We ran rev-vdW-DF2 on an adlayer of TiCp on Si/Ti-terminated C54-TiSi2(131) (axes a < b < c) (1.84 nm² of surface per periodic cell) (remark: not checked against measurements) and found that its E_form per adsorbate (mean, 3.8 nm⁻², reference states Ti(s), CH4(g), H2(g)) is 3.73 eV, its E_form per adsorbate (mean, 4.3 nm⁻², reference states Ti(s), CH4(g), H2(g)) is 4.03 eV and its E_form per adsorbate (mean, 5.4 nm⁻², reference states Ti(s), CH4(g), H2(g)) is 4.48 eV. When an adlayer of SiCl on Si/Ti-terminated Ti5Si3(0001) (1.44 nm² cell) is calculated with RPBE//rev-vdW-DF2 (remark: not checked against measurements; at best metastable in rev-vdW-DF2; lies above a mixture of thinner and denser layers in rev-vdW-DF2), the average formation energy ΔE_form per adsorbed species at 4.2 adsorbates/nm², with gaseous SiH4, HCl and H2 as references is -0.88 eV. We ran r2SCAN+rVV10//rev-vdW-DF2 on an adlayer of Cp on Al/Cu-terminated θ-CuAl2(101) (1.41 nm² of surface per periodic cell) (remark: not checked against measurements; the surface itself rearranges) and found that its adlayer formation energy per adsorbate at 5.0/nm², with gaseous CH4 and H2 as reference states is 6.49 eV. We ran rev-vdW-DF2 on a Cp overlayer on the (100) face of iridium (1.19 nm² of surface per periodic cell) (remark: not checked against measurements; a forced packing, past saturation) and found that its adlayer formation energy per adsorbate at 4.2/nm², with gaseous CH4 and H2 as reference states is 4.32 eV. When layer of P adatoms on the (100) surface of Rh (1.16 nm² of surface per periodic cell) is calculated with rev-vdW-DF2, the adlayer formation energy per adsorbate at 10.3/nm², with gaseous PH3 and H2 as reference states is -2.06 eV and the adlayer formation energy per adsorbate at 13.8/nm², with gaseous PH3 and H2 as reference states is -1.53 eV. We ran rev-vdW-DF2 on Al-terminated Ni2Al3(10-11) with an adlayer of CN (1.21 nm² of surface per periodic cell) (remark: not checked against measurements) and found that its average formation energy ΔE_form per adsorbed species at 0.8 adsorbates/nm², with gaseous CH4, NH3 and H2 as references is 1.68 eV, its average formation energy ΔE_form per adsorbed species at 4.1 adsorbates/nm², with gaseous CH4, NH3 and H2 as references is 1.87 eV, its average formation energy ΔE_form per adsorbed species at 5.8 adsorbates/nm², with gaseous CH4, NH3 and H2 as references is 2.01 eV and its average formation energy ΔE_form per adsorbed species at 8.3 adsorbates/nm², with gaseous CH4, NH3 and H2 as references is 2.32 eV. We ran rev-vdW-DF2 on an adlayer of MeCp on Al-terminated D023-ZrAl3(110) (1.47 nm² of surface per periodic cell) (remark: not checked against measurements) and found that its adlayer formation energy per adsorbate at 0.7/nm², with gaseous CH4 and H2 as reference states is 5.29 eV, its adlayer formation energy per adsorbate at 1.4/nm², with gaseous CH4 and H2 as reference states is 5.30 eV, its adlayer formation energy per adsorbate at 2.0/nm², with gaseous CH4 and H2 as reference states is 5.31 eV, its adlayer formation energy per adsorbate at 2.7/nm², with gaseous CH4 and H2 as reference states is 5.43 eV, its adlayer formation energy per adsorbate at 4.1/nm², with gaseous CH4 and H2 as reference states is 5.77 eV and its adlayer formation energy per adsorbate at 4.8/nm², with gaseous CH4 and H2 as reference states is 6.18 eV. We ran r2SCAN+rVV10//rev-vdW-DF2 on an adlayer of MoCp on Si-terminated Mo5Si3(110) (1.01 nm² of surface per periodic cell) (remark: not checked against measurements; may be too high, as it was run without spin) and found that its E_form per adsorbate (mean, 1.0 nm⁻², reference states Mo(s), CH4(g), H2(g)) is 4.78 eV, its E_form per adsorbate (mean, 2.0 nm⁻², reference states Mo(s), CH4(g), H2(g)) is 4.86 eV, its E_form per adsorbate (mean, 3.0 nm⁻², reference states Mo(s), CH4(g), H2(g)) is 4.98 eV and its E_form per adsorbate (mean, 4.0 nm⁻², reference states Mo(s), CH4(g), H2(g)) is 5.43 eV. We ran optB88-vdW//rev-vdW-DF2 on EtCp/CoSi2(110) (Co/Si-terminated) (1.21 nm² of surface per periodic cell) (remark: not checked against measurements) and found that its adlayer formation energy per adsorbate at 0.8/nm², with gaseous CH4 and H2 as reference states is 6.07 eV, its adlayer formation energy per adsorbate at 1.6/nm², with gaseous CH4 and H2 as reference states is 6.11 eV, its adlayer formation energy per adsorbate at 2.5/nm², with gaseous CH4 and H2 as reference states is 6.10 eV, its adlayer formation energy per adsorbate at 3.3/nm², with gaseous CH4 and H2 as reference states is 6.41 eV and its adlayer formation energy per adsorbate at 4.9/nm², with gaseous CH4 and H2 as reference states is 6.70 eV. When an Al/Cu-terminated η2-CuAl(001) slab (axes b < c < a) with adsorbed atomic P (1.23 nm² of surface per periodic cell) is calculated with RPBE//rev-vdW-DF2 (remark: not checked against measurements; the surface itself rearranges; may be far too high, as forms that rebuild the surface were set aside), the adlayer formation energy per adsorbate at 10.6/nm², with gaseous PH3 and H2 as reference states is -0.21 eV and the adlayer formation energy per adsorbate at 13.0/nm², with gaseous PH3 and H2 as reference states is -0.09 eV. We ran r2SCAN+rVV10//rev-vdW-DF2 on Al-terminated NiAl(100) with an adlayer of CH3O (1.0 nm² of surface per periodic cell) (remark: not checked against measurements) and found that its average formation energy ΔE_form per adsorbed species at 10.0 adsorbates/nm², with gaseous CH4, H2O and H2 as references is -0.43 eV, its average formation energy ΔE_form per adsorbed species at 11.0 adsorbates/nm², with gaseous CH4, H2O and H2 as references is -0.24 eV and its average formation energy ΔE_form per adsorbed species at 12.1 adsorbates/nm², with gaseous CH4, H2O and H2 as references is -0.06 eV. When an adlayer of Cp on Mo/Si-terminated tetragonal MoSi2(110) (1.61 nm² of surface per periodic cell) is calculated with RPBE//rev-vdW-DF2 (remark: not checked against measurements; the surface itself rearranges; a forced packing, past saturation), the adlayer formation energy per adsorbate at 5.6/nm², with gaseous CH4 and H2 as reference states is 8.10 eV.